Calculated properties

| crystal | space group | system | theory | result |
|---|---|---|---|---|
| monoclinic HfTiGe$_{4}$ | C2/m | (110) face, 8.9 Å film | optB88-vdW | calculated band gap 0.00 eV |
| Ba8Sr6Ir | R-3 | - | r2SCAN+D3(BJ)-ATM | volume 57.2 Å³ per atom |